compound & space group & system & theory & remark & result \\
\hline
Lu2 Ni3 Si5 & Ibam, orthorhombic & r²SCAN geometry, c < a < b setting & r2SCAN & - & ballistic conductance per area (across the (001) plane) 0.362 ×10¹⁵ S/m²; ballistic conductance per area (across the (100) plane) 0.260 ×10¹⁵ S/m²; ballistic conductance per area (across the (010) plane) 0.330 ×10¹⁵ S/m²; ballistic conductance per area (across the (110) plane) 0.296 ×10¹⁵ S/m²; ballistic conductance per area (across the (101) plane) 0.336 ×10¹⁵ S/m²; ballistic conductance per area (across the (011) plane) 0.361 ×10¹⁵ S/m² \\
reaction Cu(P(CH3)3)Cp(g) → Cu(s) + P(CH3)3(g) + 5/2 C2H2(g) & - & - & ωB97M-V with measured sublimation enthalpies & this method missed its lab check & reaction enthalpy at 298 K 4.51 eV \\
zinc-blende SiGe & - & Ge-site vacancy (V_Ge), an ordered alloy, charge -2, spin 1, about D2d symmetry, nucleus: Si with 4 Ge at 2.40 to 2.41 Å, 4.19 Å from the atom with the most spin, mean of 8 alike & HSE06 & a lower, rearranged state exists; the state is in doubt; the isotropic part lacks core polarization & principal ²⁹Si hyperfine value (smallest in size) -4.81 MHz; principal ²⁹Si hyperfine value (middle in size) -4.88 MHz; principal ²⁹Si hyperfine value (largest in size) -8.38 MHz \\
hydroxylated α-Al2O3(0001) slab with 15.3 bridging OH per nm² of surface & - & ordered monolayer of the silanetriol C12H28O3Si (O-H* + R-Si(OH)3 → O-Si(OH)2R* + H2O, R = dodecyl), 3.41 molecules per square nanometre, with 2 in the computational cell & r²SCAN+rVV10 on rev-vdW-DF2 geometries & not checked against measurements; the silanes aren't cross-linked & reaction energy per molecule (from the uncoated surface and the gas, negative if favourable) -1.38 eV \\
amorphous SiO2 with 4.1 OH per nm² & - & band of the bend of OH bonded to Si (mixed with the Si-O stretch of OH bonded to Si; motion of the slab's own bonds; the 3rd highest in wavenumber of 3 such; one mode per cell) at the reacting site after the step O-H* + SiH3(NiPr2) → O-SiH3* + HNiPr2, 1.5 nm² cell & PBEsol & not checked against measurements; one small patch, and a learned potential made the glass; the product may have lower forms; less sure, as it couples to atoms that were held; rough, from few k-points & infrared intensity (per cell, summed over both in-plane directions) 410 km/mol \\
Al2 Ca1 & Fd-3m, cubic & Cl interstitial (Cl_i) & PBEsol + defect scattering theory & not checked against measurements & residual resistivity in the dilute limit 15.0 μΩ cm per at.% \\
clean Ir(111) & - & Si atom (bonded to 4 O) of intact adsorbed Si(OEt)4, adsorbed at an areal density of 0.98/nm² & r²SCAN+rVV10 & - & shortest bond length Si-O 1.61 Å; longest bond length Si-O 1.65 Å; height above the adsorbate-free surface's top heavy atom 3.4 Å \\
non-crystalline In-Ga oxide of metal composition In:Ga = 1:1 & - & hydroxyl's O at interstitial H (charge +1) & r²SCAN with half a core hole & such values missed their lab check; a learned potential made the glass; some sites include a lasting rearrangement of the glass & onset of the O K-edge absorption (where the cross-section reaches 0.25 Mb, with 1 eV broadening, calibrated to ZnO's measured peak, mean over the 3 sites where it's bonded to 3 In) 533.30 eV; onset of the O K-edge absorption (where the cross-section reaches 0.25 Mb, with 1 eV broadening, calibrated to ZnO's measured peak, mean over the 4 sites where it's bonded to 1 In and 1 Ga) 532.99 eV; centroid of the O K-edge absorption (over 528 to 548 eV, with 1 eV broadening, calibrated to ZnO's measured peak, mean over 16 sites) 540.17 eV; centroid of the O K-edge absorption (over 528 to 548 eV, with 1 eV broadening, calibrated to ZnO's measured peak, lowest of 16 sites) 539.59 eV; centroid of the O K-edge absorption (over 528 to 548 eV, with 1 eV broadening, calibrated to ZnO's measured peak, highest of 16 sites) 540.56 eV; scatter (1σ) of the centroid of the O K-edge absorption (over 16 sites) 0.30 eV \\
gas-phase electron-impact dissociative ionization PtF2 + e⁻ → F⁺ + PtF + 2e⁻ & - & - & r²SCAN-D4//ωB97X-D3(BJ) & not checked against measurements & thermochemical threshold energy at 0 K 22.63 eV \\
reaction Ti(C6H6)2(g) + 9/2 [AlH(CH3)2]2(g) → Al3Ti(s) + 6 Al(CH3)3(g) + 2 C6H6(g) + 9/2 H2(g) & - & - & ωB97M(2) with measured sublimation enthalpies and rev-vdW-DF2's formation energy of the solid & the same calculation in ωB97M-V missed its lab check & reaction enthalpy at 298 K 1.28 eV \\
amorphous InGaZnO4 with 6.9×10¹⁴ OH/cm² & - & reaction O-TaCl4* + H2O → O-TaCl3(OH)* + HCl (co-reactant's ligand exchange; following O-H* + TaCl5 → O-TaCl4* + HCl; the grafted Ta is bonded to one O and one OH of the surface), 1.16 nm² supercell & RPBE//r²SCAN+rVV10 & not checked against measurements; one patch of a glass that a learned potential made & reaction energy (from the separated reactants to the separated products) 0.13 eV; reaction energy (from the separated reactants to the adsorbed products, before desorption) 0.00 eV; desorption energy of the gaseous product 0.14 eV \\
short-circuited TaC(111)/Hf0.5Zr0.5O2(001)/TaC(111) capacitor with a polar Pca2_1 film and Ta-terminated electrodes & - & 8 cation planes thick, ordered alloy, rock-salt TaC strained to fit the film, abrupt single-domain model, polarization counted from cubic fluorite, at the interface that the polarization points toward & r²SCAN+rVV10 & not checked against measurements & areal density of contacts from the film's Zr to the electrode's Ta 15.1 per nm²; shortest length of contacts from the film's Zr to the electrode's Ta 2.93 Å; mean length of contacts from the film's Zr to the electrode's Ta 3.38 Å \\
Cl substituting for Ru at the Σ5 (210)[001] symmetric tilt grain boundary in CsCl-type RuAl & - & one solute atom per 1.19 nm² & RPBE & not checked against measurements & Rice-Wang change in the work of separation per solute atom (negative if embrittling) (solute at its most stable site on either fracture surface) -3.24 eV \\
the gas-phase dissociative ionization e⁻ + RhFCl2 → RhCl2⁺ + F + 2 e⁻ & - & - & r²SCAN-D4//ωB97X-D3(BJ) & not checked against measurements; a ground state's spin is unsure & thermochemical threshold energy at 0 K 13.02 eV \\
amorphous Hf2Si2O5N2 & - & reaction Si-N + NH3 → Si-NH2 + H-N of one molecule with one Si-N bond, at one 1.78 Å bond picked for a low transition state, with the attacked Si bonded to 2 O and 2 N, and the leaving N to 1 Si and 3 Hf at angles of 98°, 112° and 136° to the bond & transition-state theory on r²SCAN+rVV10 & not checked against measurements; a learned potential made the glass; other bonds change too; may be several orders of magnitude too high; the search is unsure in glasses with a metal; the highest of 2 saddles; includes the molecule's move from another atom, where it may react more easily; rough, as the saddle's unstable mode wasn't resolved; a higher saddle may lie on the way; no tunnelling or back reaction & log10 of the rate constant in s⁻¹ (once the molecule is beside the bond, 25 °C) 6.1 \\
splitting of MoO(CH2CHCHCH2)* into co-products MoO* and CH2CHCHCH2* on the (110) face of molybdenum & - & - & r²SCAN+rVV10//rev-vdW-DF2 & the same calculation in rev-vdW-DF2 missed its lab check; close to its periodic image, so may depend on the cell's size & activation barrier from the adsorbed reactant 1.05 eV \\
2H-molybdenum(IV) sulfide & P6_3/mmc, hexagonal & substitutional Mn on the Mo site (Mn_Mo), at the chemical-potential limit giving the lowest formation energy, Δμ(Mn) = -2.13 eV, Δμ(Mo) = -2.57 eV (elemental references) & r²SCAN+rVV10 with HSE06 band edges & not checked against measurements & formation energy with Fermi level at valence band top (charge 0) 1.68 eV; formation energy with Fermi level at valence band top (charge -1) 2.53 eV; formation energy with Fermi level at valence band top (charge -2) 3.93 eV; formation energy with Fermi level in mid gap 1.68 eV \\
moly disilicide (MoSi2) & I4/mmm, tetragonal & sulfur displaced off-center from the molybdenum lattice site & r2SCAN & - & relaxation volume (225-site supercell) 7.5 Å³; distance from the defect atom to the nearest Si atom 2.08 Å; displacement of the S defect atom from the center of its site 0.85 Å; Bader charge of the S defect atom -1.58 e \\
substitutional fluorine impurity (F_O) in amorphous In-Ga-Zn-O of composition In:Ga:Zn = 10:1:1 & - & oxygen site, original nearest neighbors: Ga 1.84 Å, In 2.04 Å, In 2.14 Å & HISS & a learned potential made the glass; not checked against measurements; one site in one model; includes a lasting rearrangement of the glass & transition level below conduction band (+1/-1) -0.52 eV \\
formation of MoN(CO)* and H* from Mo(NH)(CO)* on the Mo/N-terminated β-Mo2N(001) slab & - & - & RPBE//rev-vdW-DF2 & - & activation barrier from the adsorbed reactant 1.32 eV \\
thermal ALD of Rh on Rh(111) using RhF6 and NH3 & - & doses: 10 Pa for 2 s then 100 Pa for 10 s, with 5 s purges & a mean-field microkinetic model on RPBE//rev-vdW-DF2 (worse than guessing on published processes) & this model missed its lab check; saturation is unsure, as dense layers rebuild the surface; etching; that may be false, as this functional puts deposition too far uphill; etching may be this functional's error & net Rh growth per cycle (300 °C) -0.45 atoms/nm²; net Rh growth per cycle (400 °C) -1.3 atoms/nm² \\
6-layer stack of InSe in AbbA BccB AbbA BccB AbbA BccB stacking & - & stacking listed bottom to top, anions in uppercase & HSE06 on r²SCAN+rVV10 geometries & not checked against measurements & mean electrostatic potential at layer 2's atoms minus layer 1's (from the bottom) 13.5 mV; mean electrostatic potential at layer 3's atoms minus layer 2's (from the bottom) 1.5 mV; mean electrostatic potential at layer 4's atoms minus layer 3's (from the bottom) -0.4 mV; mean electrostatic potential at layer 5's atoms minus layer 4's (from the bottom) -0.6 mV; mean electrostatic potential at layer 6's atoms minus layer 5's (from the bottom) -13.5 mV \\
scission of the Si-N bond of Si(NHSiH3)2(OH)-NHSiH3 (a Si3N4 model cluster) by HF2⁻ in aqueous solution & - & associative pathway, 3 additional explicit waters, etchant concentration 1 mol/L & LC-ωPBE-D3(BJ)/SMD//B3LYP-D4 & this method missed its lab check & Gibbs energy of the reactant complex relative to the separated reactants (25 °C) 24.7 kJ/mol; Gibbs energy of the first transition state relative to the separated reactants (Si-F forms, 25 °C) 61.3 kJ/mol; Gibbs energy of the first intermediate relative to the separated reactants (adduct, 25 °C) 32.9 kJ/mol; Gibbs energy of the second transition state relative to the separated reactants (2 H transfers, 25 °C) 47.6 kJ/mol; Gibbs energy of the second intermediate relative to the separated reactants (adduct, 25 °C) 3.2 kJ/mol; Gibbs energy of the third transition state relative to the separated reactants (Si-N breaks, 25 °C) 16.7 kJ/mol \\
amorphous phase of In-Ga-Zn-O with 2:3:1 cation stoichiometry & - & In atom (neighbours O at 2.06, 2.10, 2.10, 2.12 and 2.27 Å; nearest metal Zn at 2.99 Å; 5.24 Å from the defect) at an O vacancy (charge +1; the missing O was bonded to 2 Ga and 1 Zn; nearest metals Ga at 1.8 Å, Zn at 2.1 Å, Ga at 2.2 Å, Zn at 2.8 Å and Ga at 3.2 Å) & r2SCAN & not checked against measurements; a learned potential made the glass; it may ionize in a larger cell; this method's Ga and In couplings were 30 to 70% too small in two measured radicals; the isotropic part lacks core polarization; this form is never the stable one in HSE06 & isotropic ¹¹⁵In hyperfine coupling 167 MHz; principal ¹¹⁵In hyperfine value (smallest in size) 163 MHz; principal ¹¹⁵In hyperfine value (middle in size) 163 MHz; principal ¹¹⁵In hyperfine value (largest in size) 176 MHz \\
non-crystalline In-Zn oxide of metal composition In:Zn = 1:1 & - & In atom (bonded to 5 O; 3.97 Å from the defect) at interstitial H (charge -1; as H on metal; nearest metals Zn at 1.7 Å, Zn at 1.8 Å, In at 2.2 Å, Zn at 3.3 Å and Zn at 3.3 Å) & LAK on r²SCAN geometries & such values missed their lab check, which had only other elements; a learned potential made the glass; usually not the lowest form at this charge; includes a lasting rearrangement of the glass & quadrupole coupling C_Q of ¹¹⁵In -104 MHz \\
bare TiN(100) & - & reaction toluidine → C7H8N* + H* (by C-H scission, with the H going to the surface's N; toluidine = p-toluidine), 1.16 nm² cell & rev-vdW-DF2//r²SCAN+rVV10 & r2SCAN+rVV10 missed its lab check on barriers & activation barrier (from the adsorbed state) 1.32 eV; transition-state energy (relative to the separated reactants) 0.01 eV \\
the gas-phase ion-pair formation e⁻ + RhI(CO)2 → Rh(CO)2⁺ + I⁻ + e⁻ & - & - & ωB97M-V//ωB97X-D3(BJ) & not checked against measurements; a ground state's spin is unsure & thermochemical threshold energy at 0 K 7.27 eV \\
zinc-blende gallium(III) arsenide & F-43m, cubic & pair made of a H interstitial and substitutional C on the As site (H_i–C_As), charge 0, C3v symmetry, local vibrational mode: the highest of 4, mainly a stretch of C-H & r2SCAN & - & isotope shift of the harmonic wavenumber (D in place of the defect's H) -746.8 cm-1; harmonic H/D wavenumber ratio (D in place of the defect's H) 1.364; isotope shift of the harmonic wavenumber (¹³C in place of ¹²C at the defect's C) -7.8 cm-1 \\
single O atom adsorbed on a suspended 2H-MoSe2 monolayer & - & - & HSE06 & the same atoms are lower as another defect; not checked against measurements & formation energy when neutral (from O2 gas) 0.54 eV \\
Al7 Ga1 N8 & Cm, monoclinic & substitutional Co on the Ga site (Co_Ga), alloy with ordered site occupancies & r2SCAN & this charge state isn't settled & distance from the Co atom to its nearest neighbour, N (charge +1) 1.90 Å; displacement of the Co atom from the lattice site (charge +1) 0.01 Å \\
adlayer of Cp on Al-terminated γ-TiAl(110) & - & supercell area of 1.83 nm² & r²SCAN+rVV10//rev-vdW-DF2 & not checked against measurements; the surface itself rearranges; the slab's lower magnetic state isn't used & mean formation energy per adsorbate (4.9 per nm², against CH4(g) and H2(g)) 6.70 eV \\
free pair of neutral indium and cesium atoms & - & lowest-energy spin-unrestricted solution found & scalar-relativistic CCSD(T) & unlike r2SCAN's & net number of unpaired spins (0.6 Å apart) 2; net number of unpaired spins (0.7 Å apart) 4 \\